{"formula": "clean m-HfO2(-111)", "case": "Pt atom (bonded to 8 C) of intact adsorbed Pt(MeCp)Me3, coverage 0.76 per nm²", "xc": "r²SCAN ΔSCF on r²SCAN+rVV10 geometries", "remark": "its lab check passed, but had no case like this; its calibration, in a metal, may not carry over; less sure for a transition metal in a compound", "Pt 4f7/2 BE (vs. E_vac of the adsorbate-free surface, one-point calibration to experiment) [eV]": 79.06}